First-principles data

MoPt2Si3 [Pmc21], r2SCAN structure, axes a < c < b by LAK + Boltzmann transport with a constant mean free path (remark: not checked against measurements) => transverse orbital magnetoresistance Δρ/ρ (averaged over three axes, with field times mean free path at 100 T nm) 0.62 %, transverse orbital magnetoresistance Δρ/ρ (averaged over three axes, with field times mean free path at 1000 T nm) 29 %, longitudinal orbital magnetoresistance Δρ/ρ (averaged over three axes, with field times mean free path at 100 T nm) 0.18 %, longitudinal orbital magnetoresistance Δρ/ρ (averaged over three axes, with field times mean free path at 1000 T nm) 6.5 %
gallium mononitride, pair made of a B atom occupying a Ga lattice site and a vacant Ga site, charge 0, spin 3/2, about C1 symmetry, nucleus: Ga with 4 N at 1.92 to 1.95 Å, 5.44 Å from the atom with the most spin by r²SCAN on HSE06 geometries (remark: the isotropic part lacks core polarization; in a test radical the isotropic part was over 25% off the all-electron value) => isotropic ⁶⁹Ga hyperfine coupling a -34.5 MHz, axial ⁶⁹Ga hyperfine coupling b (A∥ = a + 2b) -0.21 MHz
H at the (20-21)[1-210] symmetric tilt grain boundary in hcp Ru, one solute atom per 0.72 nm² by PBEsol (remark: only its sign in r2SCAN was checked against measurements) => Rice-Wang change in the work of separation per solute atom (negative if embrittling) (solute at its most stable site on either fracture surface) -0.68 eV
NbIr [P4/mmm], crystal structure from r2SCAN by r2SCAN (remark: the lattice has imaginary phonons at 295 K in one or more functionals) => product ρλ of resistivity and mean free path (constant mean free path, along a) 5.72 ×10⁻¹⁶ Ω m², product ρλ of resistivity and mean free path (constant mean free path, along c) 6.25 ×10⁻¹⁶ Ω m², product ρλ of resistivity and mean free path (constant mean free path, from the conductivity's mean over directions) 5.89 ×10⁻¹⁶ Ω m²
the gas-phase ligand exchange TiF4 + BCl3 → TiClF3 + BCl2F by r²SCAN-D4//ωB97X-D3(BJ) (remark: not checked against measurements) => reaction enthalpy at 298 K -34.1 kJ/mol
indium gallium zinc oxide [P2/m], indium–oxygen divacancy, ordered cations, In-site coordination 6 O (2.19 Å mean) and O-site coordination 3 In + 1 Zn (2.12 Å mean), magnetic moment 1 μB at charge +2 and 2 μB at charge +1, metastable structure in charge state +1 by DD-r²SCAN (remark: one charge is never the lowest (negative U); from an extrapolated curve; such barriers missed their lab check, and real ones can be far lower) => classical capture barrier from the configuration-coordinate curves (electron capture at charge +2) 0.05 eV, Marcus capture barrier (electron capture at charge +2) 0.07 eV, Marcus capture barrier (hole capture at charge +1) 1.72 eV
gas-phase reaction PMe2(OiPr) → PMe2 + OiPr by a collision-limit estimate on ωB97M(2)//PBE0-D3(BJ) (remark: not checked against measurements) => log10 of an upper bound on the high-pressure rate constant in s⁻¹ (200 °C) -20.9, log10 of an upper bound on the high-pressure rate constant in s⁻¹ (300 °C) -13.8, log10 of an upper bound on the high-pressure rate constant in s⁻¹ (400 °C) -8.9
zinc-blende SiGe [F-43m], vacancy of Si next to interstitial H, an ordered alloy, charge -1, spin 1, about C3v symmetry, nucleus: Si with 4 Ge at 2.40 Å, 2.4 Å from the atom with the most spin, mean of 3 alike by DD-PBE0 on HSE06 geometries (remark: the isotropic part lacks core polarization) => isotropic ²⁹Si hyperfine coupling a -2.22 MHz, axial ²⁹Si hyperfine coupling b (A∥ = a + 2b) -1.02 MHz
rutile tin(IV) oxide [P4$_{2}$/mnm], Mn atom occupying a Sn lattice site, ground-state configuration in each charge state by HSE06 (remark: the supercell may bias an open shell's anisotropy; not checked against measurements) => transition level above the valence band top at a hydrostatic volume change of -1.5% (+1/0) 0.256 eV, transition level above the valence band top at a hydrostatic volume change of +1.5% (+1/0) 0.311 eV, transition level above the valence band top at -2% biaxial strain in the (001) plane (+1/0) 0.268 eV, transition level above the valence band top at +2% biaxial strain in the (001) plane (+1/0) 0.309 eV, transition level above the valence band top at -1% strain under uniaxial stress along [100] (+1/0) 0.285 eV, transition level above the valence band top at +1% strain under uniaxial stress along [100] (+1/0) 0.288 eV
aqueous conversion of [Co(C6H5N3)(H2O)5]³⁺ (octahedral, singlet, ligand bound by 1 ring N, protonated at ring N) to [Co(C6H5N3)(H2O)5]³⁺ (octahedral, quintet, ligand bound by 1 ring N, protonated at ring N), ligand, in any protonation state: benzotriazole by PBE0-D3(BJ)/SMD//B3LYP-D4 with no outer waters (remark: not checked against measurements) => standard Gibbs energy change at 25 °C -11.1 kJ/mol
O-site N dopant in amorphous InGaZnO (In/Ga/Zn = 2/3/1), at an O site with original Ga–O bonds of 1.87 and 2.04 Å and In–O bonds of 2.26 and 2.41 Å, E$_{F}$ at the CBM, referenced to ½N$_{2}$ and ½O$_{2}$ by HSE06 (remark: a learned potential made the glass; not checked against measurements, and a related check on crystals missed; a single hole may be bound too weakly; one site in one model; may include the glass's own relaxation) => formation energy (charge 0) 4.77 eV
monoclinic zirconium(IV) oxide, Re atom occupying a Zr lattice site, total spin moment of 0 μB in the -3 charge state and 1 μB in the -4 charge state, with a metastable structure in the -3 charge state by HSE06 (remark: one charge is never the lowest (negative U); a lower electronic state was found; such energies were too low in their lab check) => vertical emission energy if radiative (electron capture at charge -3) 0.15 eV, vertical photoionization energy (electron release from charge -4) 2.09 eV
AlMe2Cl adsorbed on fluorinated β-Ga2O3(010), with 2.9 terminal F and 8.7 bridging F per nm², coverage 0.73 per nm², intact by RPA@PBEsol//r²SCAN+rVV10 (remark: not checked against measurements; counts from the monomer, though the vapour can be largely dimers; the surface is metastable, as it has a lower form; at best metastable, as a reacted form is lower in r2SCAN+rVV10) => adsorption energy (negative if bound) -2.01 eV
bcc Mo(110) / 4 atomic planes of Mo2N (fcc metal with ordered N in half of its octahedral holes)(001) / bcc Mo(110) junction, stack listed bottom to top, 8:3:8 surface unit cells, maximum strain 3.2%, twist between close-packed rows of successive crystals 8° then 8° by RPBE (remark: the same calculation in r2SCAN missed its lab check; an idealized interface; a layer is distorted or partly rebuilt; a lower structure may exist) => work of adhesion (between the Mo2N and the upper Mo) 3.46 J/m²
gallium monoarsenide, interstitial H atom, charge 0, spin 1/2, about C3v symmetry, nucleus: Ga with 4 As at 2.43 to 2.46 Å, 6.8 Å from the atom with the most spin, mean of 3 alike by HSE06 (remark: this charge is never the stable one; the isotropic part lacks core polarization) => isotropic ⁶⁹Ga hyperfine coupling a 62.9 MHz, axial ⁶⁹Ga hyperfine coupling b (A∥ = a + 2b) 1.94 MHz
breaking of the silicon–oxygen bond of Si(OH)F$_{2}$-OSiH$_{3}$, a cluster mimicking SiO$_{2}$, by the F⁻ anion with the NH$_{4}$⁺ cation in water, reactants plus 3 explicit H2O, preformed etchant complex conc. 1 M, associative mechanism by ωB97M-V/SMD//B3LYP-D4 (remark: this method missed its lab check) => Gibbs energy barrier at 25 °C (largest rise from the reactants or any minimum reached first) 59.9 kJ/mol, log10 of the Eyring rate per bond in s⁻¹ (25 °C, 1 mol/L of preassociated etchant) 2.3
adlayer of dmap on Al-terminated θ-CuAl2(001), 1.46 nm² cell, dmap: 1-dimethylamino-2-propoxide by rev-vdW-DF2 (remark: the surface itself rearranges; may be far too high, as forms that rebuild the surface were set aside) => work function (4.8 per nm²) 2.26 eV, mean Bader charge per adsorbate (4.8 per nm²) -0.96 e
α-quartz SiO2 [P3221], vacancy of O next to a vacancy of Si, net spin 0 μB at charge +2 and 1 μB at charge +1, in a metastable form at charge +2 by r2SCAN (remark: a lower electronic state was found; it has rearranged away from the named sites; one charge is never the lowest (negative U); an unsure charge correction; the carrier changes its orbital on the way; one vibration describes it poorly; less sure for a partly filled level; one charge would lose its carrier to a band; from an extrapolated curve; such barriers missed their lab check, and real ones can be far lower) => Marcus capture barrier (hole capture at charge +1) 1.05 eV
SrSnO$_{3}$ (perovskite), Pnma structure fully optimized at 0 GPa, pseudocubic axes chosen so that a ≤ b ≤ c by PBEsol => lattice constant a 4.039 Å, lattice constant b 4.047 Å, lattice constant c 4.047 Å, volume per formula unit 66.15 Å³
Al-doped Si$_{3}$Ge (P-4m2, 1.04% of Si sites substituted, 3.8×10²⁰ cm⁻³), ordered alloy, periodic array of neutral dopants, site beside 2 Si and 2 Ge, at the undoped r2SCAN lattice, site symmetry mm2, no spin-orbit coupling by r2SCAN (remark: not checked against measurements; another form is close in energy, and other methods may prefer it) => Fermi level below the valence band edge 0.179 eV, Fermi level below the conduction band edge 0.687 eV
4H-SiC [P63mc], S on C's site, 4H polytype, hexagonal (h) C site, charge +2, no free-carrier scattering, 1e20 defects/cm³, averaged over directions by r²SCAN + T-matrix and Boltzmann transport (remark: this method missed its lab check on dopants that give free carriers; the defect's scattering is probably a little low) => reduction of the lattice thermal conductivity at 300 K 34 %, added thermal resistivity at 300 K 1.2 m K/kW
the aqueous half-reaction [MoCl(OH)3(H2O)2] + H⁺ + e⁻ ⇌ [MoCl(OH)2(H2O)3] by r²SCAN-D4/SMD//B3LYP-D4 with no outer waters (remark: the same calculation in ωB97M-V/SMD missed its lab check; the method's mean absolute error on like measurements is 0.26 V) => standard reduction potential vs SHE -0.66 V
β-trisilicon tetranitride [P6$_{3}$/m], Si self-interstitial, total spin moment of 1 μB in the -3 charge state and 0 μB in the -4 charge state, with a metastable structure in the -3 charge state by HISS (remark: an unsure charge correction) => mass-weighted displacement ΔQ between the charge states (-3/-4) 1.93 amu^½ Å, largest displacement of an atom between the charge states (-3/-4) 0.21 Å
B1 yttrium monoarsenide, crystal structure from r2SCAN by PBEsol => product ρλ of resistivity and mean free path (constant mean free path) 61.6 ×10⁻¹⁶ Ω m²